First-principles data

transition-state theory on r²SCAN+rVV10 (no better than guessing on published processes) gives the initial uptake of (2,4-dimethylpentadienyl)(ethylcyclopentadienyl)ruthenium with no inhibitor on bare Mo(110) vs. a-SiO2 (4.1 OH/nm²) (precursor at 10 Pa) (remark: this method missed its lab check on sticking probabilities; first steps on ideal surfaces, not a film's selectivity; one patch of a glass that a learned potential made; the limits are for a further step that takes 1 s or no time; the slab has a lower form; this approach missed its lab check on selectivity; uptake on Mo(110) may be too high; uptake on SiO2 is rough) a lower limit of log10 of the uptake-rate ratio Mo(110)/SiO2 at 150 °C of 0.0 and an upper bound for the uptake rate on Mo(110) relative to that on SiO2, as log10, at 150 °C of 7.8.